DFT results

## NaBrO3 (space group P213, no. 198)
HSE results
computed energy band gap: 6.3 eV
lab value: optical gap = 4.85 eV (single crystal, fundamental absorption, indirect transitions, optical absorption)

## Ca5Bi3 (space group P63/mcm, no. 193)
r²SCAN results
average volume per atom: 33 Å³/atom

## La3SnC (space group Pm-3m, no. 221)
r²SCAN results
ΔEf: -0.6 eV per atom

## WAs2 (space group C2/m, no. 12)
r²SCAN results
magnetization M: 0.0 μB per atom

## SrAl6 (space group P42/mnm, no. 136)
r²SCAN results
ΔEf: -0.1 eV per atom

## kermesite (Sb2OS2) (space group P-1, no. 2)
r2SCAN+rVV10 results
computed energy band gap: 1.5 eV

## ReMn3Os2 (space group P4/mmm)
r²SCAN results
average volume per atom: 14 Å³/atom

## Sr6Mg7H26 (space group C2/m)
an estimate of Eu²⁺'s light (r2SCAN+U ΔSCF and a learned potential's force constants) results
predicted Stokes shift ΔS for Eu²⁺: 0.78 eV
predicted full width at half maximum of Eu²⁺ emission at 300 K: 415 meV